Relaxed structures from a DFT study of interstitial Cl in Ge4SeS3 (P-1)

They can include metastable forms and reference structures, such as a clean host or a free molecule. Learned potentials proposed many of the starting structures, and made any amorphous part.

A periodic cell (ClGe32S24Se8, charge -1), relaxed in r2SCAN+rVV10:
65
Lattice="2.3529 -11.3034 -0.0003 -11.5463 -0.0593 -0.0006 -3.515 2.8268 -10.6645" pbc="T T T"
Ge -6.893 -7.418 -9.406
Ge -8.077 -1.732 -9.375
Ge -2.256 -1.748 -9.365
Ge -1.122 -7.443 -9.325
Ge -4.536 -4.609 -9.305
Ge -11.502 1.041 -9.337
Ge -5.76 1.086 -9.321
Ge -10.251 -4.589 -9.239
S -9.246 -7.851 -9.025
S -3.528 -7.811 -9.005
S -12.68 -5.048 -8.99
S -6.931 -4.989 -9.018
S -10.436 -2.152 -9.003
S -4.638 -2.182 -9.037
S -13.887 0.605 -9.015
S -8.131 0.666 -8.994
S -11.028 0.664 -6.979
S -5.207 0.66 -6.965
Se -6.391 -7.737 -6.915
S -9.773 -5.007 -6.881
S -4 -5 -6.936
Se -7.547 -2.116 -6.88
Se -1.769 -2.107 -6.862
Se -0.619 -7.752 -6.822
Ge -9.628 -7.435 -6.658
Ge -3.887 -7.406 -6.652
Ge -1.623 -4.636 -6.653
Ge -5.036 -1.74 -6.668
Ge -7.398 -4.645 -6.622
Ge -10.819 -1.726 -6.641
Ge -2.824 1.031 -6.624
Ge -8.681 1.063 -6.595
S -7.902 -8.875 -4.075
Ge -4.015 -9.572 -3.995
Ge -10.152 -9.505 -3.986
Ge -1.949 -6.716 -3.959
Ge -11.081 -3.874 -3.964
Ge -7.822 -6.533 -3.943
Ge -5.318 -3.901 -3.88
Ge -8.759 -1.239 -3.942
Ge -3.03 -1.067 -3.872
Se -6.223 -0.819 -3.751
S -1.685 -9.126 -3.72
Se -10.99 -6.39 -3.714
Se -5.242 -6.436 -3.67
S -8.684 -3.635 -3.691
Se -12.056 -0.71 -3.664
S -2.947 -3.476 -3.6
Ge -6.403 -10.111 -2.545
S -4.297 -9.218 -1.575
S 1.052 -9.094 -1.614
S -8.155 -6.294 -1.563
S -2.318 -6.306 -1.572
S -0.022 -3.51 -1.577
S -5.832 -3.538 -1.528
S -9.092 -1.09 -1.5
S -3.458 -0.616 -1.523
Ge -1.301 -9.462 -1.329
Ge -8.276 -3.885 -1.293
Ge -2.409 -3.897 -1.259
Ge -4.666 -6.873 -1.193
Ge 1.041 -6.694 -1.214
Ge -11.464 -1.158 -1.171
Ge -5.835 -1.111 -1.223
Cl -7.511 -9.232 -0.822

A periodic cell (ClGe32S24Se8, charge +1), relaxed in r2SCAN+rVV10:
65
Lattice="2.3529 -11.3034 -0.0003 -11.5463 -0.0593 -0.0006 -3.515 2.8268 -10.6645" pbc="T T T"
Ge -4.766 -4.467 -9.777
Ge -2.428 -1.548 -9.731
Ge -12.536 -7.633 -9.391
Ge -6.785 -7.467 -9.438
Ge -7.999 -1.805 -9.383
Ge -11.4 0.966 -9.361
S -12.626 -5.116 -9.299
Ge -10.149 -4.678 -9.347
Ge -5.643 0.975 -9.321
S -7.019 -5.039 -9.156
S -13.854 0.732 -9.155
S -9.129 -7.941 -9.072
S -3.347 -7.896 -9.075
S -10.385 -2.289 -9.063
S -4.755 -2.086 -9.118
S -8.038 0.611 -9.04
Ge -2.108 -4.206 -7.52
S -4.16 -4.981 -7.248
S -9.644 -5.13 -7.006
Se -1.864 -1.924 -7.041
S -10.885 0.546 -6.99
S -5.114 0.631 -6.955
Se -0.462 -7.883 -6.905
Se -6.244 -7.808 -6.936
Se -7.564 -2.176 -6.883
Ge -7.312 -4.71 -6.751
Ge -2.711 0.934 -6.77
Ge -9.489 -7.533 -6.7
Ge -3.739 -7.374 -6.738
Ge -10.786 -1.862 -6.702
Ge -5.038 -1.774 -6.682
Ge -8.5 0.953 -6.676
Cl -1.03 -5.032 -5.885
Ge -9.895 -9.583 -3.971
Ge -7.675 -6.79 -3.958
Ge -4.082 -9.551 -3.936
Ge -5.31 -3.857 -3.875
Ge -8.819 -1.187 -3.905
Ge -3.089 -1.124 -3.874
Ge -1.923 -6.852 -3.797
Ge -10.978 -3.867 -3.771
S -7.517 -9.201 -3.682
Se -5.161 -6.386 -3.736
Se -12.117 -0.809 -3.711
Se -6.325 -0.761 -3.683
S -1.704 -9.239 -3.57
Se -10.931 -6.447 -3.636
S -8.601 -3.579 -3.535
S -2.939 -3.505 -3.545
S -4.619 -9.189 -1.592
S 1.202 -9.197 -1.594
S -8.02 -6.405 -1.572
S -9.234 -0.709 -1.566
S -5.743 -3.55 -1.496
S -3.445 -0.717 -1.503
S -2.346 -6.328 -1.433
S -0.022 -3.473 -1.41
Ge -7.006 -9.587 -1.331
Ge -1.171 -9.611 -1.25
Ge -10.387 -6.85 -1.222
Ge -4.747 -6.787 -1.237
Ge -8.11 -3.998 -1.208
Ge -2.459 -3.869 -1.196
Ge -11.605 -1.081 -1.218
Ge -5.829 -1.128 -1.175

A periodic cell (ClGe32S24Se8, atomic moments summing to 0.7 μB), relaxed in r2SCAN+rVV10:
65
Lattice="2.3529 -11.3034 -0.0003 -11.5463 -0.0593 -0.0006 -3.515 2.8268 -10.6645" pbc="T T T"
Ge -4.711 -4.496 -9.606
Ge -2.397 -1.609 -9.508
Ge -12.493 -7.687 -9.386
Ge -6.797 -7.473 -9.445
S -12.467 -5.281 -9.408
Ge -10.115 -4.717 -9.369
Ge -8.05 -1.819 -9.361
Ge -11.442 0.973 -9.374
Ge -5.654 1.008 -9.3
S -7.01 -5.045 -9.16
S -9.153 -7.929 -9.087
S -3.344 -7.864 -9.068
S -4.765 -2.086 -9.069
S -13.876 0.737 -9.125
S -10.436 -2.312 -9.041
S -8.051 0.6 -9.035
Ge -2.205 -4.095 -7.768
S -4.249 -4.992 -7.133
S -9.643 -5.134 -7.019
S -10.894 0.571 -7.002
Se -6.271 -7.83 -6.946
Se -0.489 -7.824 -6.896
Se -7.575 -2.194 -6.871
Se -1.909 -1.782 -6.885
S -5.121 0.649 -6.939
Ge -7.305 -4.736 -6.76
Ge -9.517 -7.518 -6.702
Ge -3.773 -7.335 -6.722
Ge -10.879 -1.833 -6.674
Ge -8.521 0.947 -6.679
Ge -2.713 0.975 -6.732
Ge -5.055 -1.759 -6.649
Cl -1.083 -4.908 -6.056
Ge -9.88 -9.599 -4
Ge -4.083 -9.537 -3.955
Ge -7.639 -6.802 -3.982
Ge -5.278 -3.872 -3.881
Ge -8.832 -1.2 -3.91
Ge -3.073 -1.136 -3.871
Ge -1.88 -6.797 -3.844
Ge -11.008 -3.892 -3.794
S -7.497 -9.216 -3.696
Se -10.907 -6.446 -3.66
Se -5.124 -6.398 -3.739
Se -12.107 -0.816 -3.687
Se -6.333 -0.757 -3.698
S -1.707 -9.21 -3.612
S -8.617 -3.587 -3.558
S -2.918 -3.512 -3.534
S -4.588 -9.196 -1.601
S 1.207 -9.218 -1.637
S -7.985 -6.417 -1.604
S -9.226 -0.73 -1.561
S -2.29 -6.338 -1.452
S -5.755 -3.542 -1.508
S -3.469 -0.689 -1.509
S 0.008 -3.517 -1.414
Ge -6.982 -9.598 -1.338
Ge -1.174 -9.577 -1.284
Ge -10.343 -6.883 -1.201
Ge -4.69 -6.786 -1.224
Ge -8.122 -4.012 -1.225
Ge -2.411 -3.899 -1.179
Ge -11.598 -1.13 -1.179
Ge -5.847 -1.12 -1.196

A periodic cell (ClGe32S24Se8, charge +3), relaxed in r2SCAN+rVV10 with forces of up to 0.12 eV/Å left:
65
Lattice="2.3529 -11.3034 -0.0003 -11.5463 -0.0593 -0.0006 -3.515 2.8268 -10.6645" pbc="T T T"
Ge -12.685 -7.198 -10.042
Ge -6.758 -7.352 -9.557
Ge -4.613 -4.402 -9.524
Ge -13.738 -1.826 -9.486
Ge -10.274 -4.613 -9.401
Ge -7.982 -1.774 -9.434
Ge -11.245 0.949 -9.413
Ge -5.569 1.037 -9.331
S -9.032 -7.9 -9.208
S -4.64 -2.021 -9.192
S -13.673 0.564 -9.213
S -3.4 -7.775 -9.063
S -12.688 -4.958 -9.128
S -6.939 -4.936 -9.129
S -10.37 -2.205 -9.109
S -7.954 0.66 -9.087
Cl -11.625 -8.017 -7.534
Ge -4.175 -6.91 -7.105
S -9.751 -5.087 -7.053
S -4.084 -4.679 -7.103
Se -1.76 -2.002 -6.957
S -10.758 0.609 -7.026
S -4.96 0.676 -7.025
Se -6.356 -7.769 -6.915
Ge -9.39 -7.457 -6.876
Se -7.511 -2.093 -6.938
Ge -2.53 0.813 -6.871
Ge -4.961 -1.726 -6.783
Ge -7.395 -4.621 -6.722
Ge -1.625 -4.617 -6.723
Ge -10.74 -1.803 -6.742
Ge -8.373 0.903 -6.728
Se -2.363 -7.426 -5.736
Ge -9.772 -9.592 -4.013
Ge -7.724 -6.8 -3.954
Ge -11.131 -3.836 -4.003
Ge -5.375 -3.813 -3.974
Ge -8.8 -1.137 -4.007
Ge -3.033 -1.085 -3.985
Ge -4.093 -9.53 -3.894
Se -11.006 -6.446 -3.77
Se -12.045 -0.787 -3.805
S -7.442 -9.209 -3.658
Se -5.271 -6.341 -3.731
S -8.733 -3.558 -3.707
S -2.946 -3.497 -3.729
Se -6.279 -0.738 -3.747
Ge -1.714 -7.064 -3.465
S -1.667 -9.327 -3.361
S -8.089 -6.345 -1.602
S -5.798 -3.519 -1.61
S -0.035 -3.477 -1.633
S -3.372 -0.767 -1.568
S -9.162 -0.747 -1.631
S -4.62 -9.153 -1.531
S 1.253 -9.153 -1.53
S -2.463 -6.214 -1.543
Ge -2.45 -3.699 -1.379
Ge -6.954 -9.664 -1.327
Ge -8.201 -3.899 -1.344
Ge -11.543 -1.136 -1.323
Ge -5.794 -1.119 -1.268
Ge -10.409 -6.766 -1.166
Ge -4.883 -6.736 -1.247
Ge -1.108 -9.712 -1.036

A periodic cell (ClGe32S24Se8, charge +2, atomic moments summing to 0.7 μB), relaxed in r2SCAN+rVV10 with forces of up to 0.11 eV/Å left:
65
Lattice="2.3529 -11.3034 -0.0003 -11.5463 -0.0593 -0.0006 -3.515 2.8268 -10.6645" pbc="T T T"
Ge -12.719 -7.203 -10.081
Ge -6.941 -7.287 -9.739
Ge -4.672 -4.383 -9.663
Ge -13.704 -1.85 -9.458
Ge -10.255 -4.632 -9.374
Ge -7.945 -1.791 -9.396
Ge -11.267 0.968 -9.4
Ge -5.568 0.978 -9.407
S -3.464 -7.824 -9.296
S -9.187 -7.896 -9.198
S -4.599 -2.027 -9.18
S -13.664 0.556 -9.153
S -12.675 -4.97 -9.13
S -6.987 -4.885 -9.118
S -10.33 -2.216 -9.081
S -7.936 0.64 -9.086
Cl -11.669 -8.002 -7.253
Ge -4.206 -6.976 -7.336
S -4.077 -4.758 -7.171
Se -6.421 -7.742 -7.069
S -4.931 0.597 -7.072
S -9.745 -5.085 -7.023
S -10.752 0.61 -7.017
Se -7.463 -2.098 -6.904
Se -1.686 -2.124 -6.93
Ge -9.386 -7.466 -6.839
Ge -1.645 -4.695 -6.762
Ge -4.912 -1.796 -6.774
Ge -2.538 0.833 -6.819
Ge -7.372 -4.635 -6.7
Ge -10.674 -1.811 -6.718
Ge -8.373 1.004 -6.736
Se -2.786 -7.898 -5.817
Ge -9.782 -9.583 -3.975
Ge -11.04 -3.889 -4
Ge -8.75 -1.127 -4
Ge -3.024 -1.086 -3.975
Ge -7.674 -6.757 -3.916
Ge -5.311 -3.838 -3.936
Ge -4.127 -9.473 -3.825
Se -10.923 -6.457 -3.781
Se -12.035 -0.785 -3.782
Se -6.242 -0.739 -3.757
Ge -1.847 -6.793 -3.675
Se -5.189 -6.364 -3.656
S -8.664 -3.538 -3.681
S -2.909 -3.497 -3.662
S -7.45 -9.172 -3.641
S -1.715 -9.152 -3.406
S -8.078 -6.324 -1.565
S -5.752 -3.511 -1.575
S 0.035 -3.5 -1.621
S -9.146 -0.72 -1.622
S -3.397 -0.686 -1.598
S 1.224 -9.117 -1.525
S -4.63 -9.121 -1.388
S -2.387 -6.201 -1.4
Ge -6.969 -9.631 -1.297
Ge -10.436 -6.707 -1.253
Ge -8.153 -3.888 -1.313
Ge -2.388 -3.757 -1.299
Ge -11.513 -1.16 -1.322
Ge -5.782 -1.095 -1.29
Ge -1.181 -9.618 -1.118
Ge -4.796 -6.666 -1.138

A periodic cell (ClGe32S24Se8, charge -1), relaxed in r2SCAN+rVV10 with forces of up to 0.12 eV/Å left:
65
Lattice="2.3529 -11.3034 -0.0003 -11.5463 -0.0593 -0.0006 -3.515 2.8268 -10.6645" pbc="T T T"
S -6.594 -5.287 -9.467
Ge -6.757 -7.635 -9.388
Ge -1.082 -7.42 -9.409
Ge -4.318 -4.7 -9.402
Ge -10.463 -4.547 -9.366
Ge -8.165 -1.692 -9.428
Ge -2.284 -1.771 -9.344
Ge -5.694 1.001 -9.347
Ge -11.46 1.09 -9.262
S -3.437 -7.897 -9.065
S -12.841 -5.071 -9.099
S -4.664 -2.27 -9.055
S -8.108 0.713 -9.09
S -9.176 -7.78 -8.996
S -10.554 -2.098 -9.04
S -13.846 0.594 -9.016
Ge -8.138 -4.128 -7.901
S -4.018 -5.073 -7.034
S -5.147 0.591 -6.986
Se -6.311 -7.879 -6.894
Se -0.57 -7.806 -6.919
S -10.268 -4.92 -6.907
Se -1.817 -2.164 -6.854
S -10.931 0.661 -6.92
Se -7.652 -1.88 -6.834
Ge -3.834 -7.448 -6.677
Ge -1.646 -4.73 -6.711
Ge -5.111 -1.832 -6.688
Ge -8.506 0.941 -6.683
Ge -2.778 0.981 -6.663
Ge -9.659 -7.227 -6.618
Ge -10.854 -1.753 -6.639
Cl -7.076 -5.045 -6.139
Ge -4.115 -9.591 -3.998
Ge -1.892 -6.774 -3.975
Ge -9.854 -9.567 -3.945
Ge -11.056 -3.912 -3.892
Ge -5.281 -3.914 -3.851
Ge -8.851 -1.182 -3.87
Ge -3.094 -1.162 -3.911
Ge -7.666 -6.829 -3.821
S -1.733 -9.193 -3.687
Se -10.919 -6.434 -3.702
Se -12.136 -0.786 -3.683
Se -6.348 -0.802 -3.665
S -7.482 -9.254 -3.598
Se -5.146 -6.444 -3.637
S -2.893 -3.552 -3.581
S -8.7 -3.558 -3.526
S -4.569 -9.284 -1.634
S 1.189 -9.168 -1.588
S -2.221 -6.381 -1.597
S -5.773 -3.584 -1.458
S -0.016 -3.508 -1.507
S -9.262 -0.73 -1.496
S -3.462 -0.715 -1.55
S -8.055 -6.389 -1.424
Ge -6.96 -9.614 -1.26
Ge -1.212 -9.579 -1.328
Ge -10.455 -6.821 -1.176
Ge -8.176 -3.962 -1.168
Ge -2.385 -3.975 -1.238
Ge -11.639 -1.151 -1.179
Ge -4.553 -6.906 -1.131
Ge -5.832 -1.143 -1.145

A periodic cell (ClGe32S24Se8, charge -1), relaxed in r2SCAN+rVV10:
65
Lattice="2.3529 -11.3034 -0.0003 -11.5463 -0.0593 -0.0006 -3.515 2.8268 -10.6645" pbc="T T T"
Ge -4.669 -4.538 -9.749
Ge -12.537 -7.44 -9.552
Ge -2.305 -1.669 -9.633
Ge -6.81 -7.485 -9.475
Ge -10.32 -4.703 -9.53
Ge -8.051 -1.811 -9.478
Ge -11.41 0.969 -9.395
Ge -5.626 1.029 -9.374
S -12.665 -5.072 -9.332
S -7.014 -5.058 -9.263
S -3.376 -7.866 -9.183
S -4.668 -2.135 -9.177
S -13.821 0.684 -9.188
S -9.149 -7.939 -9.121
S -10.418 -2.264 -9.144
S -8.024 0.606 -9.091
S -4.278 -5.075 -7.426
S -9.71 -5.099 -7.152
Se -1.797 -1.868 -7.15
Se -0.521 -7.797 -7.051
Se -6.268 -7.85 -6.992
Se -7.569 -2.191 -6.971
S -10.866 0.527 -7.039
S -5.106 0.662 -7.012
Ge -3.754 -7.313 -6.851
Ge -7.334 -4.761 -6.862
Ge -10.833 -1.912 -6.781
Ge -5.097 -1.722 -6.812
Ge -2.67 0.98 -6.776
Ge -9.597 -7.452 -6.742
Ge -8.504 0.932 -6.735
Cl -1.192 -4.901 -6.027
Ge -3.1 -3.635 -5.969
Ge -9.889 -9.583 -4.017
Ge -4.026 -9.538 -4.019
Ge -7.657 -6.766 -3.999
Ge -1.752 -6.848 -3.989
Ge -8.836 -1.23 -3.962
Ge -10.96 -3.992 -3.898
Se -5.114 -6.363 -3.796
Ge -5.247 -3.836 -3.79
Ge -3.077 -1.148 -3.818
Se -12.123 -0.825 -3.758
Se -6.338 -0.757 -3.756
S -1.633 -9.296 -3.666
S -7.502 -9.193 -3.739
Se -10.831 -6.498 -3.638
S -8.551 -3.607 -3.59
S -2.889 -3.509 -3.25
S -4.568 -9.2 -1.676
S 1.238 -9.293 -1.626
S -7.898 -6.403 -1.598
S -2.253 -6.377 -1.552
S -9.228 -0.731 -1.623
S -5.751 -3.509 -1.456
S 0.056 -3.54 -1.48
S -3.477 -0.678 -1.503
Ge -6.964 -9.604 -1.393
Ge -1.162 -9.565 -1.319
Ge -4.632 -6.785 -1.293
Ge -8.123 -3.998 -1.239
Ge -11.601 -1.171 -1.24
Ge -5.87 -1.074 -1.225
Ge -2.298 -4.004 -0.967
Ge -10.185 -7 -0.943

A periodic cell (ClGe32S24Se8, atomic moments summing to 0.7 μB), relaxed in r2SCAN+rVV10 with forces of up to 0.10 eV/Å left:
65
Lattice="2.3529 -11.3034 -0.0003 -11.5463 -0.0593 -0.0006 -3.515 2.8268 -10.6645" pbc="T T T"
Ge -11.615 1.118 -9.64
Ge -6.986 -7.285 -9.492
Ge -13.714 -1.854 -9.468
Ge -1.113 -7.439 -9.373
Ge -4.49 -4.636 -9.385
Ge -7.871 -2.019 -9.413
S -7.853 0.398 -9.437
Ge -5.503 0.989 -9.386
Ge -10.244 -4.699 -9.337
S -13.899 0.579 -9.187
S -9.352 -7.778 -9.084
S -12.65 -5.073 -9.062
S -6.928 -4.852 -9.143
S -10.278 -2.261 -9.119
S -4.526 -2.233 -9.117
S -3.495 -7.923 -9.046
Ge -9.08 1.55 -7.808
S -11.09 0.603 -7.203
S -9.718 -5.024 -6.968
S -3.936 -5.026 -7.015
Se -1.634 -2.148 -6.975
S -4.989 0.558 -7.041
Se -0.621 -7.816 -6.89
Se -6.534 -7.402 -6.886
Se -7.421 -2.157 -6.915
Ge -7.314 -4.67 -6.751
Ge -10.657 -1.747 -6.78
Ge -2.665 0.953 -6.783
Ge -9.657 -7.433 -6.67
Ge -3.963 -7.427 -6.669
Ge -1.559 -4.68 -6.699
Ge -4.886 -1.824 -6.732
Cl -7.917 0.805 -6.101
Ge -11.025 -3.892 -3.984
Ge -5.265 -3.889 -4.021
Ge -3.01 -1.121 -4.01
Ge -9.855 -9.527 -3.909
Ge -7.652 -6.783 -3.9
Ge -1.851 -6.819 -3.932
Ge -8.798 -1.139 -3.898
Ge -4.014 -9.478 -3.791
Se -12.044 -0.755 -3.775
Se -10.908 -6.417 -3.715
Se -5.14 -6.403 -3.703
S -8.649 -3.55 -3.652
S -2.879 -3.534 -3.708
Se -6.282 -0.726 -3.686
S -7.488 -9.166 -3.585
S -1.623 -9.203 -3.571
S -5.732 -3.572 -1.656
S -2.244 -6.341 -1.581
S 0.035 -3.506 -1.627
S -3.356 -0.727 -1.633
S 1.24 -9.166 -1.522
S -8.044 -6.342 -1.536
S -9.221 -0.688 -1.513
S -4.564 -9.191 -1.423
Ge -2.356 -3.908 -1.352
Ge -8.112 -3.923 -1.32
Ge -11.611 -1.147 -1.267
Ge -6.989 -9.562 -1.228
Ge -1.132 -9.625 -1.24
Ge -10.41 -6.799 -1.214
Ge -4.611 -6.748 -1.197
Ge -5.719 -1.174 -1.236

A periodic cell (ClGe32S24Se8, atomic moments summing to 0.7 μB), relaxed in r2SCAN+rVV10:
65
Lattice="2.3529 -11.3034 -0.0003 -11.5463 -0.0593 -0.0006 -3.515 2.8268 -10.6645" pbc="T T T"
Ge -1.14 -7.4 -9.394
Ge -8.051 -1.773 -9.392
Ge -2.329 -1.72 -9.402
Ge -6.919 -7.47 -9.313
Ge -10.345 -4.638 -9.333
Ge -11.534 1.053 -9.345
Ge -5.734 1.064 -9.338
Ge -4.492 -4.564 -9.202
S -10.433 -2.208 -9.065
S -13.912 0.625 -9.052
S -9.326 -7.842 -9.032
S -3.493 -7.836 -9.017
S -12.743 -5.035 -9.037
S -6.929 -5.018 -8.991
S -4.684 -2.126 -9.017
S -8.127 0.645 -9.049
S -9.809 -5.026 -6.968
S -10.986 0.621 -6.986
S -5.25 0.681 -6.993
Se -0.63 -7.738 -6.924
S -4.02 -4.993 -6.855
Se -7.577 -2.137 -6.893
Se -1.793 -2.11 -6.905
Se -6.406 -7.788 -6.823
Ge -9.679 -7.428 -6.685
Ge -7.435 -4.663 -6.665
Ge -10.821 -1.787 -6.696
Ge -5.078 -1.708 -6.67
Ge -8.603 0.992 -6.665
Ge -2.886 1.052 -6.666
Ge -3.88 -7.42 -6.649
Ge -1.638 -4.637 -6.642
Ge -9.739 -9.616 -4.158
Ge -2.978 -1.249 -4.102
Ge -4.336 -9.497 -3.981
S -2 -8.962 -4.034
Ge -7.723 -6.758 -3.997
Ge -5.34 -3.857 -4.003
Ge -2.029 -6.566 -3.943
Ge -11.115 -3.908 -3.932
Ge -8.843 -1.114 -3.92
S -7.438 -9.18 -3.769
S -2.918 -3.621 -3.762
Se -12.026 -0.841 -3.782
Se -11.036 -6.443 -3.713
Se -5.241 -6.359 -3.715
Se -6.326 -0.692 -3.701
S -8.743 -3.517 -3.636
Ge -0.656 -10.082 -2.399
S 1.419 -9.202 -1.717
S -4.738 -9.125 -1.622
S -8.142 -6.347 -1.601
S -2.414 -6.236 -1.578
S -5.81 -3.527 -1.607
S -0.079 -3.502 -1.569
S -3.339 -1.013 -1.608
S -9.25 -0.664 -1.56
Ge -7.09 -9.529 -1.373
Ge -2.513 -3.831 -1.377
Ge -8.206 -3.93 -1.292
Ge 1.054 -6.811 -1.237
Ge -4.772 -6.714 -1.216
Ge -11.623 -1.142 -1.233
Ge -5.753 -1.119 -1.211
Cl -1.762 -9.151 -0.767

A periodic cell (ClGe32S24Se8, charge -1), relaxed in r2SCAN+rVV10:
65
Lattice="2.3529 -11.3034 -0.0003 -11.5463 -0.0593 -0.0006 -3.515 2.8268 -10.6645" pbc="T T T"
Ge -6.869 -7.42 -9.509
Ge -1.067 -7.424 -9.496
Ge -10.321 -4.598 -9.451
Ge -4.543 -4.611 -9.502
Ge -8.139 -1.674 -9.535
Ge -2.252 -1.749 -9.505
Ge -5.752 1.052 -9.429
S -4.652 -2.177 -9.256
Ge -11.486 1.006 -9.347
S -3.447 -7.836 -9.183
S -12.69 -5.065 -9.177
S -6.939 -4.989 -9.187
S -9.242 -7.858 -9.12
S -10.477 -2.191 -9.089
S -13.892 0.598 -9.09
S -8.139 0.712 -9.041
S -3.998 -5.016 -7.153
S -9.822 -5.011 -7.102
S -5.229 0.691 -7.088
Se -6.358 -7.767 -6.992
Se -0.574 -7.788 -6.99
Se -7.563 -2.113 -7.029
Se -1.784 -2.139 -6.979
S -10.969 0.622 -6.987
Ge -5.035 -1.73 -6.868
Ge -9.619 -7.404 -6.764
Ge -3.851 -7.392 -6.812
Ge -1.642 -4.664 -6.796
Ge -7.445 -4.649 -6.799
Ge -10.811 -1.798 -6.711
Ge -8.586 1.019 -6.676
Ge -2.858 0.992 -6.733
Cl -5.599 -3.492 -4.556
Ge -3.012 -1.327 -4.065
Ge -9.929 -9.548 -4.004
Ge -4.206 -9.493 -3.986
Ge -1.872 -6.795 -4.034
Ge -7.612 -6.736 -3.973
Ge -11.062 -3.832 -3.976
Ge -8.855 -1.125 -3.999
S -1.786 -9.21 -3.754
Se -5.076 -6.672 -3.815
Se -10.906 -6.398 -3.826
S -2.409 -3.638 -3.776
Se -6.386 -0.67 -3.775
S -7.564 -9.158 -3.675
Se -12.113 -0.754 -3.744
S -8.672 -3.501 -3.646
Ge -4.582 -4.403 -2.776
S 1.13 -9.15 -1.656
S -3.519 -0.783 -1.681
S -4.601 -9.275 -1.577
S -2.175 -6.462 -1.635
S -8.062 -6.299 -1.611
S 0.151 -3.499 -1.584
S -9.249 -0.68 -1.604
Ge -1.251 -9.653 -1.415
Ge -7.008 -9.579 -1.318
Ge -4.568 -6.872 -1.265
Ge -10.445 -6.785 -1.332
Ge -2.242 -4.012 -1.336
Ge -8.398 -3.865 -1.282
Ge -11.603 -1.155 -1.251
Ge -5.938 -0.922 -1.288
S -6.117 -3.274 -1.218

A periodic cell (ClGe32S24Se8, charge -1), relaxed in r2SCAN+rVV10:
65
Lattice="2.3529 -11.3034 -0.0003 -11.5463 -0.0593 -0.0006 -3.515 2.8268 -10.6645" pbc="T T T"
S -12.33 -5.337 -9.483
Ge -12.488 -7.687 -9.404
Ge -6.824 -7.461 -9.437
Ge -10.06 -4.725 -9.41
Ge -4.646 -4.523 -9.408
Ge -8.058 -1.812 -9.356
Ge -2.363 -1.654 -9.399
Ge -11.461 0.979 -9.371
Ge -5.665 1.085 -9.29
S -9.185 -7.916 -9.091
S -7.005 -5.046 -9.129
S -10.438 -2.303 -9.056
S -4.757 -2.083 -9.056
S -13.869 0.719 -9.1
S -3.374 -7.787 -9.04
S -8.058 0.611 -9.034
Ge -2.296 -4.09 -7.913
S -9.701 -5.108 -7.047
S -4.381 -4.948 -6.956
S -10.908 0.575 -7.007
Se -6.319 -7.844 -6.944
Se -0.53 -7.803 -6.91
Se -7.571 -2.195 -6.87
S -5.14 0.677 -6.942
Se -1.908 -1.782 -6.838
Ge -9.579 -7.48 -6.701
Ge -3.846 -7.266 -6.673
Ge -7.348 -4.752 -6.737
Ge -10.914 -1.839 -6.688
Ge -5.055 -1.734 -6.656
Ge -8.539 0.943 -6.681
Ge -2.72 1.002 -6.688
Cl -1.158 -4.905 -6.151
Ge -9.864 -9.617 -4.017
Ge -4.063 -9.532 -3.967
Ge -7.623 -6.806 -3.995
Ge -1.855 -6.787 -3.869
Ge -5.253 -3.881 -3.902
Ge -8.839 -1.197 -3.925
Ge -3.059 -1.144 -3.883
Ge -11.011 -3.922 -3.846
S -7.479 -9.224 -3.705
Se -10.885 -6.463 -3.661
Se -5.109 -6.404 -3.726
Se -12.102 -0.827 -3.677
Se -6.338 -0.755 -3.705
S -1.689 -9.211 -3.629
S -8.618 -3.584 -3.589
S -2.899 -3.521 -3.543
S 1.224 -9.242 -1.654
S -4.555 -9.202 -1.608
S -7.963 -6.416 -1.619
S -9.205 -0.75 -1.564
S -2.25 -6.357 -1.469
S -5.758 -3.538 -1.522
S 0.029 -3.549 -1.462
S -3.466 -0.685 -1.515
Ge -6.959 -9.612 -1.344
Ge -1.166 -9.57 -1.287
Ge -10.301 -6.92 -1.16
Ge -4.646 -6.792 -1.203
Ge -8.127 -4.009 -1.246
Ge -2.374 -3.932 -1.188
Ge -11.577 -1.172 -1.155
Ge -5.84 -1.119 -1.204

A periodic cell (ClGe32S24Se8, atomic moments summing to 0.7 μB), relaxed in r2SCAN+rVV10:
65
Lattice="2.3529 -11.3034 -0.0003 -11.5463 -0.0593 -0.0006 -3.515 2.8268 -10.6645" pbc="T T T"
Ge -6.892 -7.425 -9.374
Ge -8.087 -1.742 -9.382
Ge -2.259 -1.742 -9.37
Ge -1.124 -7.443 -9.276
Ge -4.544 -4.606 -9.305
Ge -11.493 1.043 -9.312
Ge -5.751 1.093 -9.32
Ge -10.246 -4.586 -9.183
S -9.248 -7.854 -8.998
S -3.533 -7.804 -8.998
S -12.68 -5.046 -8.962
S -6.944 -4.999 -9.018
S -4.639 -2.177 -9.042
S -10.442 -2.147 -8.992
S -13.885 0.617 -9.03
S -8.127 0.66 -9.023
S -11.011 0.661 -6.966
S -5.193 0.656 -6.965
Se -6.392 -7.755 -6.896
S -4.013 -4.993 -6.938
Se -7.545 -2.131 -6.886
Se -1.784 -2.102 -6.87
Se -0.614 -7.756 -6.79
S -9.77 -5.02 -6.837
Ge -3.893 -7.394 -6.653
Ge -5.029 -1.75 -6.674
Ge -9.63 -7.447 -6.633
Ge -7.39 -4.656 -6.627
Ge -1.638 -4.627 -6.639
Ge -10.834 -1.728 -6.642
Ge -8.647 1.035 -6.635
Ge -2.811 1.023 -6.645
Ge -3.966 -9.58 -4.111
Ge -8.735 -1.27 -4.067
Ge -10.102 -9.522 -3.958
S -7.768 -8.984 -4.005
Ge -1.944 -6.718 -3.969
Ge -11.097 -3.874 -3.974
Ge -7.787 -6.583 -3.912
Ge -5.317 -3.877 -3.906
Ge -3.051 -1.08 -3.892
Se -6.235 -0.805 -3.757
S -1.663 -9.141 -3.741
Se -11.002 -6.379 -3.697
Se -5.246 -6.412 -3.679
S -8.675 -3.64 -3.732
Se -12.081 -0.714 -3.669
S -2.945 -3.483 -3.605
Ge -6.42 -10.097 -2.37
S -4.344 -9.23 -1.67
S 1.039 -9.084 -1.601
S -8.174 -6.257 -1.551
S -2.344 -6.313 -1.571
S -0.017 -3.492 -1.578
S -9.094 -1.029 -1.582
S -5.833 -3.529 -1.544
S -3.463 -0.624 -1.534
Ge -1.309 -9.484 -1.35
Ge -8.265 -3.852 -1.344
Ge -2.413 -3.897 -1.259
Ge -4.694 -6.834 -1.202
Ge 1.009 -6.671 -1.201
Ge -11.509 -1.144 -1.178
Ge -5.832 -1.107 -1.209
Cl -7.539 -9.178 -0.741
